r2SCAN molecular dynamics predicts that the N recoil in boron nitride (BN) (F-43m) (4 B nearest neighbours, 184-atom supercell at 0 K, initial velocity ~3° from [100] and 52° from the vector to one of those neighbours, aimed to pass 0.2 Å from the N atom 3.6 Å ahead) has a maximum PKA displacement at a recoil energy of 11.9 eV of 0.95 Å, a maximum PKA displacement at a recoil energy of 17.2 eV of 1.24 Å, a maximum PKA displacement at a recoil energy of 20.6 eV of 1.48 Å, a maximum PKA displacement at a recoil energy of 24.8 eV of 1.88 Å, a maximum PKA displacement at a recoil energy of 27.1 eV of 2.10 Å and a maximum PKA displacement at a recoil energy of 29.7 eV of 3.25 Å.